* Pb2SeS, sheet: LDA (remark: doubtful: it includes the strain energy of another functional's geometry) enthalpy of mixing from the two-dimensional end members PbSe and PbS of the same structure type 10.17 meV/atom